1. amorphous Cu<sub>50</sub>Zr<sub>50</sub> with one added Si atom, initially placed in the largest voids and relaxed, averaged over sites: DFT-r2SCAN (remark: a learned potential made the glass) Bader charge of Si (at rest) -1.43 e, Bader volume of Si (at rest) 20.4 Å³, magnetic moment of Si (at rest) 0 μB, distance from Si to its nearest atom (at rest) 2.42 Å
2. O vacancy near the o-HfO<sub>2</sub>(100)/a-SiO<sub>2</sub> interface, 3.0 Å into the orthorhombic HfO2 from interface 1, total charge 0, reaction: among the atoms of the O vacancy + H2, a step that breaks Hf-H and forms Hf-H and Hf-H: r2SCAN+rVV10 (remark: one path at one site in one model; the start was held apart, and is no minimum; not checked against measurements) energy of the initial state relative to the neutral site alone and H2 in the gas -0.65 eV
3. a 4-atom Re cluster on α-cristobalite SiO2(101) with 2.4 OSiMe3 and 2.4 OH per nm², lowest form found, unreacted with the surface: HSE06+D3(BJ)//r2SCAN+rVV10 (remark: the same calculation in r2SCAN+rVV10 missed its lab check; an atom lies within the surface; may include a change of the surface itself; rests on an intact structure that is metastable against reacting with the surface) binding energy per atom against isolated adatoms (positive if bound) 2.56 eV
4. gaseous ZrCl2(NMe2), name: dichloro(dimethylamido)zirconium: binary-encounter-Bethe (BEB) theory on G0W0 levels//ωB97X-D3(BJ) (remark: not checked against measurements) peak total electron-impact ionization cross section 20.3 Å², electron energy at the peak of the ionization cross section 70 eV
5. initially clean Al(100) with 6.3 O atoms added per nm², recoil ejection of O from the surface, outermost surface O, 3-fold coordinated to Al, one run after a 11.14 eV kick straight out along the normal, lateral cell area 1.27 nm², 0 K: r2SCAN molecular dynamics rise of the O (at 53.33 fs) 3.54 Å, rise of the O (at 66.39 fs) 4.07 Å
6. TaC [Fm-3m], V_C–Ar complex: RPBE on rescaled r2SCAN geometries (remark: not checked against measurements; the small cell strains the interstitial, raising its energy) log10 of the vacancies per host atom needed to trap half of the Ar (100 °C) -62.3, log10 of the vacancies per host atom needed to trap half of the Ar (400 °C) -34.1, log10 of the vacancies per host atom needed to trap half of the Ar (800 °C) -21.0
7. AlN, C<sub>N</sub>-Zr<sub>Al</sub> pair, lowest formation energy configuration for each q: DFT-HSE06 (remark: not checked against measurements) change in formation energy at a hydrostatic volume change of -1.5% (charge -1, Fermi level at the valence band top) 263 meV, change in formation energy at a hydrostatic volume change of +1.5% (charge -1, Fermi level at the valence band top) -258 meV, change in formation energy at -2% biaxial strain in the (001) plane (charge -1, Fermi level at the valence band top) 940 meV, change in formation energy at +2% biaxial strain in the (001) plane (charge -1, Fermi level at the valence band top) -939 meV, change in formation energy at -1% strain under uniaxial stress along [100] in the most favourable orientation (charge -1, Fermi level at the valence band top) 154 meV, change in formation energy at +1% strain under uniaxial stress along [100] in the most favourable orientation (charge -1, Fermi level at the valence band top) -196 meV
8. amorphous In-Ga-O with In:Ga = 1:5, Ga atom (bonded to 4 O at 1.80 to 1.88 Å), undefected host, quenched structure no. 6: LAK on r2SCAN geometries (remark: such values missed their lab check; a learned potential made the glass) quadrupole coupling C_Q of ⁷¹Ga -15.6 MHz
9. interstitial O near the interface of SiO2 on Si0.5Ge0.5(001) strained to Si, 0.8 Å into the Si0.5Ge0.5 from interface 2, bonded to 2 Si at charge 0, bonded to 2 Si at charge -2: DFT-r2SCAN (remark: one site in one model; the defect moves or rebonds away from this site; not converged with the cell's size; its depth differs with its charge; the same calculation in HSE06 missed its lab check) effective correlation energy U (charge -1) -2.13 eV
10. gaseous Hf(NMe2)3(NSi2H6)⁻, doublet, anion of: tris(dimethylamido)(disilylamido)hafnium: ωB97X-D3(BJ) (remark: the ion is at best metastable) shortest Hf-N distance (center to ligand) 2.104 Å, longest Hf-N distance (center to ligand) 2.164 Å, smallest N-Hf-N angle 94 degrees, largest N-Hf-N angle 148 degrees
11. C-type Y<sub>2</sub>O<sub>3</sub>, Ca<sub>Y</sub>-Zr<sub>Y</sub> pair, charge state 0, on the Y site with 6 O neighbors at 2.28 Å and the Y site with 6 O neighbors at 2.25–2.33 Å: DFT-r2SCAN (remark: such values missed their lab check) initial-state O 1s binding-energy shift from the perfect crystal (one atom 1.4 Å from the defect's centre, the lower in value of 2 sorts there) 0.07 eV, initial-state O 1s binding-energy shift from the perfect crystal (one atom 1.4 Å from the defect's centre, the higher in value of 2 sorts there) 0.23 eV, initial-state O 1s binding-energy shift from the perfect crystal (one atom 2.8 Å from the defect's centre) -0.29 eV, initial-state O 1s binding-energy shift from the perfect crystal (one atom 2.9 Å from the defect's centre, the lower in value of 2 sorts there) 0.24 eV, initial-state O 1s binding-energy shift from the perfect crystal (one atom 2.9 Å from the defect's centre, the higher in value of 2 sorts there) 0.35 eV, initial-state O 1s binding-energy shift from the perfect crystal (one atom 3.1 Å from the defect's centre) -0.30 eV
12. 4H-SiC, S<sub>C</sub>-F<sub>i</sub> pair, 4H polytype, charge +1, on the C site with 4 Si at 1.88 to 1.90 Å, atom: F with 3 Si at 1.91 to 1.93 Å, 1 S at 2.23 Å and 5 C at 2.29 to 2.35 Å, part of the defect: DFT-r2SCAN Bader charge of F (ground state) -0.95 e
13. m-HfO<sub>2</sub>, Ti<sub>Hf</sub>-N<sub>i</sub> pair, charge 0, spin 1/2, about C1 symmetry, nucleus: O with 1 Ti at 2.04 Å and 2 Hf at 2.04 Å, 2.61 Å from the atom with the most spin: r2SCAN on HSE06 geometries (remark: this charge is never the stable one) net spin on the atom (in its Voronoi cell) 0.025 electrons
14. nitrogen-doped t-HfO<sub>2</sub> (P42/nmc), anion-site dopant fraction 3.12%, compensating oxygen-vacancy fraction 1.56% of O sites, in its most stable orientation for a coherent match to the (001) plane of the polar polymorph under -2% biaxial strain, Hf<sub>32</sub>O<sub>61</sub>N<sub>2</sub> supercell: DFT-PBEsol (remark: not checked against measurements; the tetragonal cell is distorted, and is tetragonal only on average) calculated band gap (counting any defect levels) 3.7 eV
15. P occupying Al sites at a symmetric tilt boundary in CsCl-type RuAl (Σ = 5, boundary plane (210), tilt axis [001]), 0.84 at/nm² of solute: LAK + Landauer transport (remark: the same calculation in r2SCAN missed its lab check on pure metals' clean boundaries; may not be converged) specific resistance added to the clean boundary's 0.2 fΩ m², specific resistance 2.15 fΩ m², mean electron reflection probability 74.0 %, Landauer conductance per area 0.3449 ×10¹⁵ S/m²
16. corundum (Al<sub>2</sub>O<sub>3</sub>), C<sub>O</sub>-F<sub>O</sub> pair, charge 0, spin 1/2, about C1 symmetry, nucleus: Al with 5 O at 1.88 to 2.06 Å and 1 C at 1.90 Å, 1.9 Å from the atom with the most spin: DFT-HSE06 quadrupole coupling eQVzz/h of ²⁷Al -14.3 MHz, field-gradient asymmetry η 0.17, net spin on the atom (in its Voronoi cell) 0.022 electrons, net s spin on the atom (in its PAW sphere) 0.001 electrons, net p spin on the atom (in its PAW sphere) 0.004 electrons, net d spin on the atom (in its PAW sphere) 0.006 electrons
17. interstitially incorporated N<sub>2</sub> molecule in amorphous indium-zinc oxide (In:Zn molar ratio of 5:1), average over sites adjacent to voids: HISS (remark: a learned potential made the glass; not checked against measurements; a lower hop is often missed; one hop doesn't show how mobile it is) lowest single-hop barrier (charge 0, N2 moves to another place) 1.76 eV
18. interstitial H in a-InGaZnO<sub>4</sub> cooled at a rate of 270 K ps⁻¹, structure 4, 168 atoms per cell, E<sub>F</sub> = E<sub>C</sub>, μ = ½E(H<sub>2</sub>): DFT-r2SCAN (remark: a learned potential made the glass; the activation energy is too high, to judge by measurements) lowest formation energy plus long-range migration barrier (charge +1) 0.00 eV
19. polar Pca2_1 HfO<sub>2</sub>(001) slab between the (110) faces of two tungsten electrodes shorted together, 8 cation planes thick, bcc W strained to fit the film, abrupt single-domain model, polarization counted from cubic fluorite, with 1/2 O added and 1/2 H added for each outermost cation at its top interface, polarized toward the top interface: RPBE on r2SCAN+rVV10 geometries (remark: not checked against measurements) out-of-plane electric field in the film (negative if it opposes the polarization) 1.5 MV/cm
20. CuAu-I ordered In<sub>0.5</sub>Ga<sub>0.5</sub>As [P-4m2], C<sub>As</sub>-Sn<sub>In</sub> pair, In and Ga in alternate (001) planes (the real alloy is mostly random), charge 0, Cs symmetry, local vibrational mode: the highest of 3: DFT-r2SCAN share of the mode's kinetic energy (on the defect's C) 0.95, share of the mode's kinetic energy (on a Sn 2.23 Å from the defect's C) 0.02, angle of the motion from the c axis (for the defect's C) 35 degrees
21. Ru [P6<sub>3</sub>/mmc], cleavage fracture on a (0001) plane decorated with Ta_Ru substitutional defects, Ta areal density 15.79 nm⁻², i.e. 1 per 2D primitive cell, uncharged cell, interlayer spacing 2.13 Å at the cut: DFT-r2SCAN (remark: may be of another magnetic state) traction (at a rigid opening of 0.25 Å) 29.2 GPa, traction (at a rigid opening of 0.45 Å) 37.7 GPa, traction (at a rigid opening of 0.57 Å) 38.8 GPa, traction (at a rigid opening of 0.65 Å) 38.5 GPa, traction (at a rigid opening of 0.9 Å) 34.1 GPa, traction (at a rigid opening of 1.4 Å) 21.3 GPa
22. ZrSi<sub>2</sub> [Cmcm], Mg impurity, chemical potentials bounded by the elemental phases or spontaneous vacancy formation, competing compounds not considered: DFT-r2SCAN (remark: not checked against measurements) equilibrium activation energy of diffusion as an interstitial, from its most stable site (Zr-rich) 4.70 eV, equilibrium activation energy of diffusion as an interstitial, from its most stable site (Si-rich) 3.91 eV
23. ordered Ga<sub>0.875</sub>Al<sub>0.125</sub>As [F-43m], Si<sub>i</sub> center, alloy with an ordered atomic arrangement: r2SCAN with HSE06 band edges (remark: a charge may not be stable; a lower state may be missing; the guest may have taken a host atom's site; spin-orbit coupling matters here, and is left out; an unsure finite-size correction) transition level above valence band (+4/+2) 0.00 eV, transition level below conduction band (+4/+2) 1.48 eV
24. reaction Co(tmeda)Cl* → Co(tmeda)* + Cl* on Co/Si-terminated CoSi2(110), tmeda: tetramethylethylenediamine: r2SCAN+rVV10//rev-vdW-DF2 (remark: the same calculation in rev-vdW-DF2 missed its lab check; only an estimate, as no saddle converged; the top lies below the separated reactants or products) activation barrier from the adsorbed reactant -0.20 eV
25. TaB2 [P6/mmm], Ag on B's site: DFT-r2SCAN Bader charge of Ag -1.01 e, magnetic moment of Ag 0 μB, relaxation volume 15.9 Å³, shortest Ag-B distance 2.03 Å, shortest Ag-Ta distance 2.61 Å
26. fluorinated anatase TiO<sub>2</sub>(101) (10.3 F nm⁻²), reaction Ti* + 4 F* + 2 SiH4(g) → Ti vacancy + TiH2F2(g) + 2 SiH3F(g) at a top Ti atom (originally bonded to 4 O and 2 F), 1.16 nm² supercell: rev-vdW-DF2//r2SCAN+rVV10 (remark: r2SCAN+rVV10 missed its lab check on which materials etch) overall reaction energy per atom removed 4.90 eV
27. first intermediate in the aqueous cleavage of the Si-O bond of Si(OH)2F-OH by H3PO4 with H3O⁺, 3 further explicit waters, etchant at 1 mol/L, its parts already together, associative path; at this point: adduct: B3LYP-D4/C-PCM Si-O distance (bond to the leaving group) 1.671 Å
28. ordered Hf<sub>0.5</sub>Zr<sub>0.5</sub>O<sub>2</sub> [Pc], Sc<sub>Hf</sub>-Si<sub>Hf</sub> pair, polar orthorhombic phase, Hf and Zr in alternate (001) planes, charge 0, spin 1/2, about C1 symmetry, nucleus: O with 1 Si at 1.88 Å, 1 Hf at 2.10 Å and 1 Zr at 2.24 Å, 2.21 Å from the atom with the most spin: PBEsol on HSE06 geometries (remark: a lower, rearranged state exists) isotropic ¹⁷O hyperfine coupling a -39.7 MHz, axial ¹⁷O hyperfine coupling b (A∥ = a + 2b) -46.2 MHz, quadrupole coupling eQVzz/h of ¹⁷O -3.38 MHz, net spin on the atom (in its Voronoi cell) 0.290 electrons
29. polar Pca2₁ phase of HfO<sub>2</sub> with 12.5 cat.% Ce, (001) film, 0% biaxial strain, Hf<sub>28</sub>Ce<sub>4</sub>O<sub>64</sub> SQS cell, homogeneous polarization switching with polar and spacer layers interchanged: r2SCAN+rVV10 (remark: this method missed its lab check; real films switch at far lower fields) intrinsic coercive field from the path's steepest slope (forward) 14.3 MV/cm, intrinsic coercive field from the path's steepest slope (backward) 13.1 MV/cm
30. La-doped ferroelectric orthorhombic HfO<sub>2</sub> (Pca2_1, 12.5% of cation sites) with charge-compensating vacancies on 3.12% of the O sites and the dopants successively filling adjacent cation planes perpendicular to the a axis, polar–spacer layer exchange pathway, uniform ferroelectric switching in a Hf<sub>28</sub>La<sub>4</sub>O<sub>62</sub> supercell at zero stress: DFT (LDA) (remark: the same calculation in r2SCAN+rVV10 missed its lab check; real films switch at far lower fields) intrinsic coercive field from the path's steepest slope (forward) 10.0 MV/cm, intrinsic coercive field from the path's steepest slope (backward) 8.0 MV/cm
31. amorphous In-Ga-Zn oxide (In:Ga:Zn = 1:2:1), O atom (bonded to 2 Ga and 1 Zn; 3.40 Å from the defect) at interstitial H (charge -1; as a hydroxyl; nearest metals Ga at 2.4 Å, Zn at 2.6 Å, In at 3.0 Å, Ga at 3.1 Å and Ga at 3.5 Å): DFT-r2SCAN (remark: not checked against measurements; a learned potential made the glass; it may ionize in a larger cell; metals trap two of the electrons, and in HSE06 such forms are almost never as stable as charge +1; without the cell's charged background, about 0.2 eV higher per unit of positive charge; with the core hole its sign may differ) initial-state O 1s binding-energy shift (relative to its element's mean in the defect-free film) -0.25 eV, initial-state O 1s binding-energy shift (relative to the same atom without the defect) -0.09 eV
32. inward diffusion of F at the Si-terminated IrSi(011) surface, axes b < a < c, 1.3 F atoms/nm², from its most stable site up to 2.15 Å deep to that 2.15 to 4.3 Å deep: RPBE on rescaled rev-vdW-DF2 geometries (remark: not checked against measurements; a host atom moved far off its site; a whole plane shifted sideways, so it may depend on the slab's size) overall barrier (without zero-point energy) 0.93 eV